Computed values

Within G0W0@r2SCAN, La2NiN (Cmcm) is found to have a lifetime of electrons at 2 eV by G0W0 of 6.2 fs, an inelastic mean free path of electrons at 2 eV by G0W0 of 1.2 nm, an inelastic mean free path of electrons at 5 eV by G0W0 of 0.5 nm, a lifetime of holes at 2 eV by G0W0 of 6.8 fs and an inelastic mean free path of holes at 2 eV by G0W0 of 1.05 nm.
Within G0W0@r2SCAN, LaPdGa6 (P4/mmm) is found to have a lifetime of electrons at 2 eV by G0W0 of 16.1 fs, an inelastic mean free path of electrons at 2 eV by G0W0 of 2.1 nm, an inelastic mean free path of electrons at 5 eV by G0W0 of 1.1 nm, a lifetime of holes at 2 eV by G0W0 of 11.1 fs and an inelastic mean free path of holes at 2 eV by G0W0 of 5.6 nm.
cobalt silicide (Co2Si3) (No. 194) was studied in G0W0@r2SCAN, where its lifetime of electrons at 2 eV by G0W0 equals 7.0 fs, its inelastic mean free path of electrons at 2 eV by G0W0 equals 5.4 nm, its inelastic mean free path of electrons at 5 eV by G0W0 equals 1.71 nm, its lifetime of holes at 2 eV by G0W0 equals 3.7 fs and its inelastic mean free path of holes at 2 eV by G0W0 equals 0.6 nm.
Ca2Rh3In (R-3m) was studied in G0W0@r2SCAN, where its lifetime of electrons at 2 eV by G0W0 equals 5.6 fs, its inelastic mean free path of electrons at 2 eV by G0W0 equals 3.12 nm, its inelastic mean free path of electrons at 5 eV by G0W0 equals 0.8 nm, its lifetime of holes at 2 eV by G0W0 equals 2.5 fs and its inelastic mean free path of holes at 2 eV by G0W0 equals 0.6 nm.